AgNO3 phase II: calculated and measured properties

Density
- measured: 4.352 g/cm³ (given as specific gravity)
- measured: 4.35 g/cm³ (298 K)
- measured: 4.355 g/cm³ (specific gravity relative to water)
- calculated, r²SCAN+rVV10: 4.62 g/cm³
- calculated, HSE06+D3: 4.34 g/cm³
- calculated, r²SCAN: 4.44 g/cm³

Formation energy
- measured: -120.7 kJ/mol, or -0.2502 eV/atom (formation enthalpy, 298 K)
- calculated, r²SCAN+rVV10: -0.34 eV/atom
- calculated, HSE06+D3: -0.24 eV/atom
- calculated, r²SCAN: -0.3 eV/atom

Bulk modulus
- measured: 28.8 GPa
- calculated, r²SCAN+rVV10: 44 GPa
- calculated, r²SCAN: 34.9 GPa